Computed values

non-crystalline In–Ga–Zn oxide with [In]:[Ga]:[Zn] = 2:3:1, O atom (bonded to 3 In and 1 Zn at 2.06 to 2.30 Å), defect-free, quenched sample 8 / HSE06 on r2SCAN geometries (remark: such values missed their lab check; a learned potential made the glass) / quadrupole coupling C_Q of ¹⁷O: -2.53 MHz
amorphous Ga2O3, O atom (bonded to 3 Ga; 2.77 Å from the defect) at an O vacancy with one H 3.0 Å away (charge -1; as H on metal; the missing O was bonded to 3 Ga; the metals nearest to the vacant site are Ga at 1.0 Å, Ga at 1.8 Å, Ga at 2.5 Å, Ga at 3.0 Å and Ga at 3.2 Å) / LAK on r2SCAN geometries (remark: such values missed their lab check; a learned potential made the glass; metals trap two of the electrons; includes a lasting rearrangement of the glass) / quadrupole coupling C_Q of ¹⁷O: 4.39 MHz
amorphous In-Ga-Zn oxide (In:Ga:Zn = 1:4:1), O atom (bonded to 1 In and 2 Ga at 1.83 to 2.29 Å), defect-free, quenched sample 4 / r2SCAN meta-GGA (remark: such values missed their lab check; a learned potential made the glass; the sign means little, as η is near 1) / quadrupole coupling C_Q of ¹⁷O: 5.47 MHz / field-gradient asymmetry η: 0.98
amorphous Ga-Zn oxide (Ga:Zn = 1:5), O atom (bonded to 2 Ga and 2 Zn; 3.74 Å from the defect) at an O vacancy (charge 0; the missing O was bonded to 1 Ga and 3 Zn; nearest metals Ga at 1.5 Å, Zn at 1.6 Å, Zn at 2.7 Å, Zn at 2.8 Å and Zn at 3.1 Å) / LAK on r2SCAN geometries (remark: such values missed their lab check; a learned potential made the glass) / quadrupole coupling C_Q of ¹⁷O: 4.07 MHz
Ga-Zn-O in the amorphous phase (Ga:Zn at. ratio 5:1), O atom (bonded to 3 Ga; 3.73 Å from the defect) at interstitial H (charge +1; as a hydroxyl; nearest metals Ga at 2.3 Å, Ga at 2.8 Å, Ga at 2.9 Å, Zn at 2.9 Å and Ga at 3.1 Å) / HSE06 on r2SCAN geometries (remark: such values missed their lab check; a learned potential made the glass) / quadrupole coupling C_Q of ¹⁷O: 5.06 MHz
non-crystalline In–Ga–Zn oxide with [In]:[Ga]:[Zn] = 1:1:2, O atom (bonded to 2 In and 2 Zn at 1.90 to 2.34 Å), defect-free, quenched sample 7 / r2SCAN meta-GGA (remark: such values missed their lab check; a learned potential made the glass) / quadrupole coupling C_Q of ¹⁷O: 2.54 MHz / field-gradient asymmetry η: 0.49
amorphous In-Ga oxide (In:Ga = 2:1), O atom (bonded to 2 In and 1 Ga; 2.94 Å from the defect) at an O vacancy holding one H (charge +1; as H on metal; the missing O was bonded to 4 In; nearest metals In at 2.1 Å, In at 2.1 Å, In at 2.4 Å, In at 2.5 Å and Ga at 3.4 Å) / r2SCAN meta-GGA (remark: such values missed their lab check; a learned potential made the glass) / quadrupole coupling C_Q of ¹⁷O: 4.15 MHz / field-gradient asymmetry η: 0.50
amorphous In-Ga-Zn oxide (In:Ga:Zn = 3:1:1), O atom (bonded to 3 In; to 4 In without the defect; 3.62 Å from the defect) at an O vacancy holding two H (charge 0; as two H on metals; the missing O was bonded to 2 In and 1 Ga; nearest metals In at 1.8 Å, Ga at 2.0 Å, In at 2.9 Å, Zn at 3.1 Å and In at 3.3 Å) / LAK on r2SCAN geometries (remark: such values missed their lab check; a learned potential made the glass; includes a lasting rearrangement of the glass) / quadrupole coupling C_Q of ¹⁷O: 3.44 MHz
non-crystalline In–Ga–Zn oxide with [In]:[Ga]:[Zn] = 1:2:1, O atom (bonded to 1 In, 1 Ga and 1 Zn at 1.80 to 2.14 Å), defect-free, quenched sample 8 / HSE06 on r2SCAN geometries (remark: such values missed their lab check; a learned potential made the glass) / quadrupole coupling C_Q of ¹⁷O: 5.59 MHz
In-Ga-O in the amorphous phase (In:Ga at. ratio 1:5), O atom (bonded to 2 In and 1 Ga; 3.84 Å from the defect) at interstitial H (charge -1; as H on metal; nearest metals Ga at 1.5 Å, Ga at 2.2 Å, Ga at 2.6 Å, Ga at 3.2 Å and Ga at 3.3 Å) / HSE06 on r2SCAN geometries (remark: such values missed their lab check; a learned potential made the glass; usually not the lowest form at this charge) / quadrupole coupling C_Q of ¹⁷O: -3.13 MHz
amorphous In-Ga-Zn oxide (In:Ga:Zn = 4:1:1), O atom (bonded to 1 In, 1 Ga and 2 Zn; to 1 In, 1 Ga and 1 Zn without the defect; 3.55 Å from the defect) at an O vacancy with one H 3.5 Å away (charge -1; as H on metal; the missing O was bonded to 2 In and 1 Ga; the metals nearest to the vacant site are In at 1.7 Å, In at 1.8 Å, In at 2.1 Å, In at 3.0 Å and In at 3.6 Å) / r2SCAN meta-GGA (remark: such values missed their lab check; a learned potential made the glass; it may ionize in a larger cell; metals trap two of the electrons, and in HSE06 such forms are almost never as stable as charge +1) / quadrupole coupling C_Q of ¹⁷O: 2.58 MHz / field-gradient asymmetry η: 0.33
Ga-Zn-O in the amorphous phase (Ga:Zn at. ratio 1:2), O atom (bonded to 1 Ga and 2 Zn; 3.74 Å from the defect) at an O vacancy (charge +2; the missing O was bonded to 1 Ga and 3 Zn; nearest metals Zn at 2.3 Å, Zn at 2.4 Å, Zn at 2.7 Å, Ga at 3.0 Å and Ga at 3.5 Å) / HSE06 on r2SCAN geometries (remark: such values missed their lab check; a learned potential made the glass) / quadrupole coupling C_Q of ¹⁷O: -5.63 MHz
amorphous In-Zn oxide (In:Zn = 1:1), O atom (bonded to 3 In and 1 Zn at 2.00 to 2.31 Å), defect-free, quenched sample 6 / r2SCAN meta-GGA (remark: such values missed their lab check; a learned potential made the glass; the sign means little, as η is near 1) / quadrupole coupling C_Q of ¹⁷O: -2.90 MHz / field-gradient asymmetry η: 0.97
Ga-Zn-O in the amorphous phase (Ga:Zn at. ratio 2:1), O atom (bonded to 2 Ga and 1 Zn at 1.82 to 2.00 Å), defect-free, quenched sample 6 / HSE06 on r2SCAN geometries (remark: such values missed their lab check; a learned potential made the glass) / quadrupole coupling C_Q of ¹⁷O: 5.49 MHz
non-crystalline In–Ga–Zn oxide with [In]:[Ga]:[Zn] = 2:1:1, O atom (bonded to 2 In and 1 Ga; 3.51 Å from the defect) at an O vacancy with one H 2.3 Å away (charge -1; as H on metal; the missing O was bonded to 1 In and 2 Ga; the metals nearest to the vacant site are Ga at 1.7 Å, In at 1.7 Å, Ga at 2.2 Å, Zn at 3.2 Å and In at 3.2 Å) / HSE06 on r2SCAN geometries (remark: such values missed their lab check; a learned potential made the glass; it may ionize in a larger cell; metals trap two of the electrons, and in HSE06 such forms are almost never as stable as charge +1) / quadrupole coupling C_Q of ¹⁷O: 5.53 MHz
amorphous In-Ga oxide (In:Ga = 3:1), O atom (bonded to 2 In and 1 Ga at 1.95 to 2.09 Å), defect-free, quenched sample 8 / r2SCAN meta-GGA (remark: such values missed their lab check; a learned potential made the glass) / quadrupole coupling C_Q of ¹⁷O: 4.00 MHz / field-gradient asymmetry η: 0.16
non-crystalline In–Ga–Zn oxide with [In]:[Ga]:[Zn] = 2:1:3, O atom (bonded to 1 In, 1 Ga and 1 Zn; 2.93 Å from the defect) at interstitial H (charge -1; as H on metal; nearest metals Zn at 1.6 Å, Zn at 1.7 Å, Ga at 2.5 Å, Zn at 2.5 Å and Ga at 3.0 Å) / r2SCAN meta-GGA (remark: such values missed their lab check; a learned potential made the glass; usually not the lowest form at this charge) / quadrupole coupling C_Q of ¹⁷O: -6.00 MHz / field-gradient asymmetry η: 0.66
non-crystalline In2O3, O atom (bonded to 3 In; 3.32 Å from the defect) at interstitial H (charge -1; as H on metal; nearest metals In at 1.7 Å, In at 2.2 Å, In at 2.6 Å, In at 2.8 Å and In at 2.9 Å) / r2SCAN meta-GGA (remark: such values missed their lab check; a learned potential made the glass; usually not the lowest form at this charge) / quadrupole coupling C_Q of ¹⁷O: 4.28 MHz / field-gradient asymmetry η: 0.45
amorphous Ga-Zn oxide (Ga:Zn = 1:1), O atom (bonded to 3 Ga; to 3 Ga and 1 Zn without the defect; 2.89 Å from the defect) at an O vacancy (charge 0; the missing O was bonded to 2 Ga and 1 Zn; nearest metals Zn at 1.5 Å, Ga at 1.6 Å, Ga at 2.5 Å, Zn at 3.0 Å and Ga at 3.3 Å) / HSE06 on r2SCAN geometries (remark: such values missed their lab check; a learned potential made the glass; the sign means little, as η is near 1) / quadrupole coupling C_Q of ¹⁷O: 4.33 MHz
amorphous In-Ga oxide (In:Ga = 1:2), O atom (bonded to 2 In and 2 Ga at 1.96 to 2.16 Å), defect-free, quenched sample 8 / HSE06 on r2SCAN geometries (remark: such values missed their lab check; a learned potential made the glass; the sign means little, as η is near 1) / quadrupole coupling C_Q of ¹⁷O: 1.68 MHz
non-crystalline In–Ga–Zn oxide with [In]:[Ga]:[Zn] = 3:2:1, O atom (bonded to 2 In, 1 Ga and 1 Zn; 2.65 Å from the defect) at interstitial H (charge -1; as H on metal; nearest metals In at 1.9 Å, In at 2.2 Å, In at 2.7 Å, In at 2.8 Å and Ga at 2.9 Å) / r2SCAN meta-GGA (remark: such values missed their lab check; a learned potential made the glass; usually not the lowest form at this charge; the sign means little, as η is near 1) / quadrupole coupling C_Q of ¹⁷O: 1.41 MHz / field-gradient asymmetry η: 0.92
In-Zn-O in the amorphous phase (In:Zn at. ratio 2:1), O atom (bonded to 4 In; 3.56 Å from the defect) at an O vacancy (charge +2; the missing O was bonded to 3 In; nearest metals In at 2.0 Å, In at 2.0 Å, In at 2.2 Å, In at 3.4 Å and In at 3.4 Å) / LAK on r2SCAN geometries (remark: such values missed their lab check; a learned potential made the glass; the sign means little, as η is near 1) / quadrupole coupling C_Q of ¹⁷O: 1.40 MHz
amorphous In-Zn oxide (In:Zn = 5:1), O atom (bonded to 3 In; 1.91 Å from the defect) at interstitial H (charge +1; as a hydroxyl; nearest metals In at 2.4 Å, In at 2.6 Å, Zn at 2.8 Å, In at 2.8 Å and In at 2.8 Å) / HSE06 on r2SCAN geometries (remark: such values missed their lab check; a learned potential made the glass) / quadrupole coupling C_Q of ¹⁷O: -1.85 MHz
In-Zn-O in the amorphous phase (In:Zn at. ratio 1:2), O atom (bonded to 2 In and 2 Zn at 1.93 to 2.30 Å) (the lower in coupling of 2 such), defect-free, quenched sample 4 / r2SCAN meta-GGA (remark: such values missed their lab check; a learned potential made the glass) / quadrupole coupling C_Q of ¹⁷O: 2.08 MHz / field-gradient asymmetry η: 0.52